DFT results

According to one-shot HSE06 on r2SCAN+rVV10 orbitals and geometries, a freestanding (110)-oriented film of rocksalt GaN (Fm-3m, 10 cation layers thick) ((2×2) surface cell of 50 Å², 3 H$_{2}$O adsorbed per side) (remark: not checked against measurements; the film's outer layers changed phase; sensitive to the arrangement of H; the k-mesh can miss a band edge) has an IP (average of both sides) of 4.39 eV, a χ (mean of both faces) of 1.67 eV and a calculated VBM–CBM gap (counting any surface states) of 2.72 eV.
At the one-shot HSE06 on r2SCAN+rVV10 orbitals and geometries level, a freestanding HfO$_{2}$ membrane with (211) faces and 5 cation layers, derived from the antipolar orthorhombic Pbca polymorph (indexed in a 10.0 × 5.2 × 5.0 Å basis, double-sided HF adsorption, 3 per side per 89 Å² cell) (remark: not checked against measurements; sensitive to the arrangement of H; the k-mesh can miss a band edge) shows an IP (average of both sides) of 8.71 eV, a χ (mean of both faces) of 2.65 eV and a calculated VBM–CBM gap (counting any surface states) of 6.06 eV.
According to r2SCAN+rVV10, a freestanding Hf$_{0.5}$Zr$_{0.5}$O$_{2}$ membrane with (211) faces and 5 cation layers, derived from the antipolar orthorhombic Pbca polymorph (hkl for a 10.0 × 5.2 × 5.1 Å cell, Hf/Zr planes alternating, 4 × (O → 2 F) per face per 90 Å²) (remark: not checked against measurements; the k-mesh can miss a band edge) has an ionisation energy on the higher-vacuum-level side of 8.29 eV, an ionization energy (IE) on the side with the lower vacuum energy of 8.22 eV, an electron affinity of the surface with the higher vacuum level of 3.81 eV, an E$_{EA}$ on the low-vacuum-level side of the slab of 3.74 eV and a calculated VBM–CBM gap (counting any surface states) of 4.48 eV.
At the one-shot HSE06 on r2SCAN+rVV10 orbitals and geometries level, a freestanding rutile-type GeO$_{2}$ (P42/mnm) nanosheet with (110) faces and a thickness of 8 cation layers (bare surfaces) (remark: not checked against measurements; the k-mesh can miss a band edge) shows an IP (average of both sides) of 9.08 eV, a χ (mean of both faces) of 5.73 eV and a calculated VBM–CBM gap (counting any surface states) of 3.35 eV.